W2Mo2P5As3 in Cm by optB88-vdW => DOS within ~0.4 eV of E$_F$ 0.224 states/eV per atom
orthorhombic platinum manganese in Pmma, no. 51 by PBEsol => density ρ 14.54 g/cc, average nearest-neighbor distance ⟨d$_{NN}$⟩ 2.678 Å, cell length a 4.448 Å, b-axis length 2.796 Å, lattice parameter c 4.590 Å, ⟨d⟩ from the Mn site to its 12 NNs 2.729 Å
Cr2MoVN4 in P-6m2, P-6m2 order with 18% unlike pairs by AM05 => DOS within ~0.4 eV of E$_F$ 0.542 states/eV per atom
monoclinic potassium tetrachloroplumbate(II) in C2/m, no. 12 by HSE06 => computed direct gap E$_g$,dir 4.531 eV